Simulation summary

We ran PBEsol+D3 on Zn3Mg2O5 (R3m, no. 160) (-3% [0001] uniaxial strain) and found that its electron effective mass is 0.22 m₀.

We ran DFT-PBE on B4AlSbAs4 (Cm, no. 8) (applied [010]–[001] shear of +1.5%) (remark: doubtful) and found that its electron effective mass is 0.45 m₀.

We ran DFT (LDA) on Sn2S3Se (Imm2, no. 44) and found that its electron effective mass is 0.39 m₀.

We ran DFT-PBEsol on HfNiSi (F-43m) (-1.5% biaxial strain in the (001) plane) (remark: doubtful) and found that its electron effective mass is 0.62 m₀.